Computed values

Within RPBE, an As dangling-bond centre with one As, one Ga and one In neighbour near the interface of Al<sub>2</sub>O<sub>3</sub> and As-terminated In<sub>0.5</sub>Ga<sub>0.5</sub>As(001) (1.3 Å into the In0.5Ga0.5As from interface 1, the upper As-terminated (001) face of In0.5Ga0.5As against Al2O3, total charge 0, reaction: As-H + HCl → As-Cl + H2) (remark: one path at one site in one model; not checked against measurements) is found to have a ΔE<sub>rxn</sub> (separated reactants → separated products) of 0.44 eV.
Within HSE, a silicon dangling bond with three silicon back bonds near the interface of HfO<sub>2</sub> on SiO<sub>2</sub>/Si(001) (0.6 Å into the Si from interface 4, the lower (001) face of Si against SiO2, total charge 0, reaction: Si• + HF → Si-F + H) (remark: one path at one site in one model; not checked against measurements) is found to have a ΔE<sub>rxn</sub> (separated reactants → separated products) of 0.62 eV.
A Si dangling bond (backed by three Si, a centre of the Pb family) near the interface of Si(110) surface covered with SiO<sub>2</sub> (0.7 Å into the Si from interface 2, total charge 0, reaction: Si• + HF → Si-F + H) was studied in RPBE (remark: one path at one site in one model; an end point may not be fully relaxed; not checked against measurements), where its ΔE<sub>rxn</sub> (separated reactants → separated products) equals 0.92 eV.
an In dangling bond with two As and one O back bonds near the interface between HfO<sub>2</sub> and In-terminated InAs(001) (0.3 Å into the InAs from interface 1, the upper cation-terminated (001) face of InAs against HfO2, total charge 0, reaction: In• + H2 → In-H + H) was studied in HISS (remark: one path at one site in one model; not checked against measurements), where its ΔE<sub>rxn</sub> (separated reactants → separated products) equals 1.83 eV.
Within r²SCAN, a C dangling bond with three Si back bonds near the interface of SiO<sub>2</sub> on 4H-SiC{0001} polar faces (0.8 Å into the 4H-SiC from interface 2, the C face, (000-1), of 4H-SiC against SiO2, total charge 0, reaction: C• + H2 → C-H + H) (remark: one path at one site in one model; the same calculation in HSE06 missed its lab check) is found to have a ΔE<sub>rxn</sub> (separated reactants → separated products) of 0.39 eV.
a Si dangling bond (backed by two Si and one O) near the interface of Al2O3 on Si(001) (0.6 Å into the Si from interface 1, the upper (001) face of Si against Al2O3, total charge 0, reaction: Si• + HCl → Si-Cl + H) was studied in HSE (remark: one path at one site in one model; not checked against measurements), where its ΔE<sub>rxn</sub> (separated reactants → separated products) equals 1.08 eV.
a Si DB backed by three Si atoms near the Si(001)/HfO<sub>2</sub> interface (0.6 Å into the Si from interface 1, the upper (001) face of Si against HfO2, total charge 0, reaction: Si• + HF → Si-F + H) was studied in r²SCAN (remark: one path at one site in one model; an end point may not be fully relaxed; not checked against measurements), where its ΔE<sub>rxn</sub> (separated reactants → separated products) equals 0.54 eV.
Within RPBE, a Ga dangling bond (backed by three N) near the interface of SiO2 on the polar faces of Al0.25Ga0.75N (0.6 Å into the Al0.25Ga0.75N from interface 1, the metal face, (0001), of Al0.25Ga0.75N against SiO2, total charge 0, reaction: Ga• + HF → Ga-F + H) (remark: one path at one site in one model; not checked against measurements) is found to have a ΔE<sub>rxn</sub> (separated reactants → separated products) of 1.08 eV.
a C dangling bond (backed by three Si) near the interface of Al2O3 on 4H-SiC(0001) (0.9 Å into the 4H-SiC from interface 2, the C face, (000-1), of 4H-SiC against Al2O3, total charge 0, reaction: C• + H2 → C-H + H) was studied in LC-ωPBE (remark: one path at one site in one model; the same calculation in HSE06 missed its lab check), where its ΔE<sub>rxn</sub> (separated reactants → separated products) equals 0.16 eV.
a Si dangling bond (backed by two N and one O) near the interface of Si2N2O on Si(001) (3.4 Å into the amorphous Si2N2O from interface 2, total charge 0, reaction: Si• + HF → Si-F + H) was studied in RPBE (remark: one path at one site in one model; an end point may not be fully relaxed; not checked against measurements), where its ΔE<sub>rxn</sub> (separated reactants → separated products) equals 0.67 eV.
the •Ga≡As3 defect near the HfO<sub>2</sub>/GaAs(110) interface (1.0 Å into the GaAs from interface 2, the lower (110) face of GaAs against HfO2, total charge 0, reaction: Ga• + HF → Ga-F + H) was studied in r²SCAN (remark: one path at one site in one model; not checked against measurements), where its ΔE<sub>rxn</sub> (separated reactants → separated products) equals 0.44 eV.
Within RPBE, a Ga dangling bond (backed by two As and one O) near the interface of Al2O3 on Ga-terminated GaAs(001) (0.8 Å into the GaAs from interface 1, the upper cation-terminated (001) face of GaAs against Al2O3, total charge 0, reaction: Ga• + H2 → Ga-H + H) (remark: one path at one site in one model; not checked against measurements) is found to have a ΔE<sub>rxn</sub> (separated reactants → separated products) of 1.71 eV.